DFT results

crystal, space group, system, theory, result
NiCo2Fe, P-6m2, -, PET-OMat-S (machine-learned potential), bulk modulus 150 GPa
Ni6CoMn, P4/mmm, "-1.5% strain along [001], no Poisson relaxation", MEAM (force field), "energy relative to the unstrained cell 2.025 meV/atom; uniaxial stress, positive in tension -3.951 GPa"